Simulation summary

W on the Hf site in monoclinic HfO2 (space group P21/c, No. 14) (charge +2, atom: Hf with 7 O at 2.03 to 2.21 Å, 3.9 Å from the defect) was studied in HSE06 ΔSCF on r2SCAN geometries (remark: such values missed their lab check, which had only other elements; the frozen core may make Hf's shifts 10 to 20% too large), where its E_B(Hf 4f) − E_B(Hf 4f, perfect crystal) equals 0.56 eV. Within PBEsol ΔSCF on r2SCAN geometries, Ge on the Hf site in ordered Hf0.5Zr0.5O2 (space group Pc, No. 7) (polar orthorhombic phase, Hf and Zr in alternate (001) planes, charge 0, atom: Hf with 7 O at 2.01 to 2.30 Å, 3.7 Å from the defect) (remark: such values missed their lab check, which had only other elements; the frozen core may make Hf's shifts 10 to 20% too large) is found to have an E_B(Hf 4f) − E_B(Hf 4f, perfect crystal) of -0.26 eV.